{"formula": "AlGe", "sg": "Cm, No. 8", "xc": "DFT-r2SCAN", "resistivity times mean free path along worst axis [×10⁻¹⁶ Ω m²]": 71.9}